Compound	Space group	Method	Shear modulus μ [GPa]	Elastic modulus [GPa]
Zr2Ga3	Fdd2	r2SCAN+rVV10	78	193
Ca₂MgP₂	Cmc2₁	DFT-r2SCAN	35	86
BaAuGa	P2₁3	DFT-r2SCAN	17	47
Na₂Zn₃F₈	C2/m	DFT-r2SCAN	20	54